Calculated properties

optB88-vdW+SOC run on PbVAsO6 (P312, #149), neutral Li interstitial (Li_i), 27-atom cell finished: net spin moment of the cell = 0.999 μB, largest spin moment on one atom = 0.318 μB, largest orbital moment on one atom, in size = 0.001 μB
MS2 run on LiMnSb (P4/nmm, #129), neutral H interstitial (H_i), 24-atom cell finished: net spin moment of the cell = 1 μB, largest spin moment on one atom = 4.123 μB
HSEsol run on SrCo4O8 (R-3m), neutral Co vacancy (site 2 of 2), 26-atom cell finished: net spin moment of the cell = 7 μB, largest spin moment on one atom = 0.980 μB
AM05 run on BaTiO3 (C2221), Rb substituting for Ba (site 2 of 2), 1 in 6 finished: net spin moment of the cell = 0.999 μB, largest spin moment on one atom = 0.401 μB
GAM run on cubic double perovskite Ba2UZnO6, vanadium on the U site, 1 in 4 (remark: doubtful) finished: net spin moment of the cell = 0.999 μB
PBEsol run on CsVS2O8 (P-3, #147), neutral S vacancy (Vac_S), 36-atom cell (remark: doubtful: the moment doesn't fit the electron count, so bands are partly filled on this k-mesh) finished: net spin moment of the cell = 2.535 μB, largest spin moment on one atom = 1.201 μB
r2SCAN+rVV10 run on MnPd2O6 (P-31m, #162), neutral O vacancy (V_O), 27-atom cell finished: net spin moment of the cell = 9 μB, largest spin moment on one atom = 2.681 μB
r2SCAN run on MgP2 (Pna2_1, #33), neutral P vacancy (V_P) (site 2 of 2), 48-atom cell finished: net spin moment of the cell = 1 μB, largest spin moment on one atom = 0.217 μB
PBEsol run on Hf2SnS5Se, vanadium on the Hf site (next to 6 S) in a sheet, 1 in 6 finished: net spin moment of the cell = 1 μB, largest spin moment on one atom = 0.806 μB
r2SCAN run on ordered Mg0.25Cd0.75Te (P-43m, #215), Ga on the Cd site (Ga_Cd), 1 in 12 (remark: doubtful) finished: net spin moment of the cell = 0.500 μB, largest spin moment on one atom = 0.126 μB
PBEsol run on LaY3O6 (R3), neutral Y vacancy (site 1 of 3), 30-atom cell finished: net spin moment of the cell = 3 μB, largest spin moment on one atom = 0.487 μB
HSE06 run on Ba5V5O14 (P-3m1, #164), Hf on the vanadium site (Hf_V) (site 2 of 3), 1 in 5 (remark: doubtful) finished: net spin moment of the cell = 4 μB, largest spin moment on one atom = 2.310 μB
SCAN+rVV10 run on MgCd2SeTe2 (P3m1), neutral H interstitial, 36-atom cell (remark: doubtful: the moment doesn't fit the electron count, so bands are partly filled on this k-mesh) finished: net spin moment of the cell = 0.778 μB, largest spin moment on one atom = 0.176 μB
r2SCAN run on La2CoCrO6 (R-3), neutral Cr vacancy, 40-atom cell finished: net spin moment of the cell = 6 μB, largest spin moment on one atom = 2.348 μB
r2SCAN run on CaCoC2O6 (R-3, #148), N on the O site (N_O), 1 in 24 finished: net spin moment of the cell = 13 μB, largest spin moment on one atom = 2.787 μB
SCAN+rVV10 run on NaBaIrH6 (F-43m, #216), neutral antisite Na on the Ir sublattice (Na_Ir), 72-atom cell finished: net spin moment of the cell = 2 μB, largest spin moment on one atom = 0.129 μB
PBEsol run on ordered LiCl0.5Br0.5 (P-4m2, #115), neutral Br vacancy (V_Br), 32-atom cell finished: net spin moment of the cell = 0.999 μB, largest spin moment on one atom = 0.014 μB
PBEsol run on MgCu2P2O8 (P1, #1), neutral antisite P on the Cu sublattice (P_Cu) (site 2 of 2), 26-atom cell finished: net spin moment of the cell = 0.000 μB, largest spin moment on one atom = 0.596 μB
PBEsol run on kesterite Cu2ZnGeS4 (I-4, #82), Nb on the Ge site (Nb_Ge), 1 in 4 finished: net spin moment of the cell = 0.926 μB, largest spin moment on one atom = 0.613 μB
DD-r2SCANH run on RbMnO2 (P-1, #2), neutral O vacancy (V_O) (site 4 of 6), 24-atom cell (remark: not the ground state; doubtful: a missing or small moment may come from starting with too little spin, or none) finished: net spin moment of the cell = 24 μB, largest spin moment on one atom = 3.928 μB
WC run on 24R-SiC (R3m), Zn substituting for Si (site 1 of 8), 4.17% Zn (remark: doubtful: the moment doesn't fit the electron count, so bands are partly filled on this k-mesh) finished: net spin moment of the cell = 0.914 μB, largest spin moment on one atom = 0.176 μB
r2SCAN run on WMo4S4Se6, Br on the Se site (Br_Se) (site 1 of 6) in a sheet, 1 in 12 (remark: doubtful) finished: net spin moment of the cell = 1 μB, largest spin moment on one atom = 0.610 μB
vdW-DF2 run on NaCa3RuO6 (R-3c, #167), Mn on the Ru site (Mn_Ru), 1 in 4 (remark: not the ground state) finished: net spin moment of the cell = 11 μB, largest spin moment on one atom = 2.549 μB
PBEsol run on shcherbinaite (V2O5), Mg on the vanadium site (Mg_V), 25% Mg (remark: doubtful: the cells may differ in a second way, such as a distortion that only some of them made, so their differences needn't come from the stated change) finished: net spin moment of the cell = 1 μB, largest spin moment on one atom = 0.350 μB
r2SCAN run on zinc-blende AlN, Co on the Al site (Co_Al), 6.25% Co finished: net spin moment of the cell = 4 μB, largest spin moment on one atom = 2.719 μB
r2SCAN run on CaY2Se4 (P2/m, #10), Sb on the Se site (Sb_Se) (4-fold site), 1 in 16 finished: net spin moment of the cell = 1 μB, largest spin moment on one atom = 0.440 μB
r2SCAN+rVV10 run on chalcopyrite AgAlSe2 (I-42d, #122), Pb on the Al site (Pb_Al), 1 in 10 finished: net spin moment of the cell = 0.998 μB, largest spin moment on one atom = 0.121 μB
LDA run on monoclinic wolframite ScNbO4, Y on the Nb site (Y_Nb), 1 in 4 finished: net spin moment of the cell = 2 μB, largest spin moment on one atom = 0.181 μB
r2SCAN+rVV10 run on MgZn3SSe3 (Cm, #8), Cu on the Mg site (Cu_Mg), 1 in 4 (remark: doubtful: the moment doesn't fit the electron count, so bands are partly filled on this k-mesh) finished: net spin moment of the cell = 0.521 μB, largest spin moment on one atom = 0.210 μB
r2SCAN run on ordered CdS0.5Se0.5 (I2_12_12_1, #24), Sb on the S site (Sb_S) (site 1 of 2), 1 in 8 (remark: doubtful) finished: net spin moment of the cell = 0.333 μB, largest spin moment on one atom = 0.107 μB
PBEsol run on CoB2SnO6 (R-3, #148), N on the O site (N_O), 1 in 18 finished: net spin moment of the cell = 8 μB, largest spin moment on one atom = 2.588 μB
mBEEF run on chalcopyrite CuGaS2 (I-42d, #122), Ge on the Ga site (Ge_Ga), 1 in 8 (remark: doubtful) finished: net spin moment of the cell = 0.110 μB, largest spin moment on one atom = 0.019 μB